First-principles data

Task: estimate the HSE06 hybrid DFT result for a (0 0 1) slab of Be₂Sn₂As₃P in C2 (half a plane of As termination above Sn, from the bulk band edges).
Answer: EA 3.57 eV

Q: What does r2SCAN with HSE06 band edges give for Ge vacancy in Ag2MgGeS4 in I-4 (in the growth that favours it most)?
A: The defect formation energy ΔHD,q (q = +3, EF = EV) is 2.09 eV, the defect formation energy ΔHD,q (q = +2, EF = EV) is 1.21 eV, the defect formation energy ΔHD,q (q = +1, EF = EV) is 2.04 eV, the defect formation energy ΔHD,q (q = -1, EF = EV) is 4.36 eV, the defect formation energy ΔHD,q (q = -2, EF = EV) is 5.03 eV and the defect formation energy ΔHD,q (q = -3, EF = EV) is 8.19 eV.

Q: What does r2SCAN+rVV10 with HSE06 band edges give for F on Se's site in cinnabar-type HgSe in P3221 (in the growth that favours it most)?
A: The energy of defect formation with the Fermi level at the gap centre is 0.60 eV.

Task: estimate the r2SCAN with HSE06 band edges result for Sn on Sb's site in TbPtSb in F-43m (in the growth that favours it most).
Answer: energy of defect formation with the Fermi level at the gap centre -0.42 eV

Q: What does r2SCAN+rVV10 give for a random alloy of SnS1.872O0.128 in P-3m1?
A: The volume per atom is 22.7 A^3/atom.

Task: estimate the r2SCAN meta-GGA result for a (4 0 1̄) slab of Nb₂VSe₄ (niobium vanadium selenide) in C2/m (Se termination above Nb).
Answer: vacuum work function 5.14 eV

Q: What does r2SCAN meta-GGA give for the random-alloy phase of Ir₁₋ₓAuₓ (x = 0.508) in Fm3̄m?
A: The formation enthalpy is 0.35 eV/atom.

Task: estimate the r2SCAN meta-GGA result for a (0001) slab of Sr₁₄Al₈Ge₃ (strontium aluminum germanide) in R3̄ (half a plane of Sr termination above Al).
Answer: γ_surf 0.56 J/m²